cubic Hf3As4 (#220) by rev-vdW-DF2 (remark: doubtful: it includes the strain energy of another functional's geometry) → formation energy per atom -0.82 eV atom⁻¹